Calculated properties

AM05 gives monoclinic AlTaNbW5 in Pm, #6 (remark: doubtful: it includes the strain energy of another functional's geometry) a mixing energy relative to AlTa2W5 and AlNb2W5 in the Pm structure of 1.475 meV per atom.